Computed values

formula & space group & case & theory & remark & substitutional energy [eV] \\
\hline
Mn2O6Pb & P-31m & Al incorporated on the Mn sublattice (Al_Mn), 1 out of 6 & rev-vdW-DF2 & not the ground state; doubtful: it includes the strain energy of another functional's geometry & -2.24 \\
D022 Pt3V & - & As incorporated on the Pt sublattice (As_Pt) (site 2 of 2), 1 out of 24 & SevenNet-0 (machine-learned potential) & - & 0.82 \\
AgFr2I6Tl & Fm-3m & Sn incorporated on the Tl sublattice (Sn_Tl), 1 out of 4 & GGA-PBEsol & doubtful & -0.92 \\
Pb4SSe4Sn & R3m & Cl incorporated on the S sublattice (Cl_S), 1 out of 4 & r²SCAN & - & -0.23 \\
Ti2AlN & P63/mmc & Bi substituting for Ti, 1 in 16 & r2SCAN+SOC & doubtful: it includes the strain energy of another functional's geometry & 5.58 \\
Sb4Te7Y & P-3m1 & Pb incorporated on the Sb sublattice (Pb_Sb) (3-fold site), 1 out of 12 & rVV10 & - & -1.18 \\
BaHfO8V2 & P-3m1 & Mo incorporated on the vanadium sublattice (Mo_V), 1 out of 6 & GGA-PBEsol & - & 2.55 \\
delafossite AlCuO2 & R-3m & Ga incorporated on the Cu sublattice (Ga_Cu), 1 out of 7 & optB86b-vdW & doubtful: it includes the strain energy of another functional's geometry & 0.24 \\
ordered In0.75Ga0.25As0.5Sb0.5 & Pmm2 & Te incorporated on the Sb sublattice (Te_Sb), 1 out of 8 & GGA-PBEsol & - & -0.11 \\
cubic pyrochlore Ca2Nb2O7 & - & Si incorporated on the O sublattice (Si_O) (next to 4 Ca), 1 out of 28 & MACE-MPA-0 (machine-learned potential) & - & 9.12 \\
beta-NOTa & P21/c & Sb incorporated on the N sublattice (Sb_N), 1 out of 16 & rev-vdW-DF2 & doubtful: it includes the strain energy of another functional's geometry & 9.96 \\
GaNb6Ti & Amm2 & W incorporated on the Ti sublattice (W_Ti), 1 out of 4 & HSE & - & 0.39 \\